crystal  space group  case  theory  result
HfTi2VO8  Pmmm  -  PBE  d_max from O to its first coordination shell 2.072 angstrom
Cu2InAlTe4  I-4  -  PBEsol  formation energy per atom -0.24 eV atom⁻¹
Rb3AgMnO4  C2/c  -  r2SCAN  magnetic moment per atom 0.00 μB/atom
PbSi5C5Sn  P3m1  at a pressure of 2 GPa  rev-vdW-DF2  mean atomic volume 13.3 Å³/atom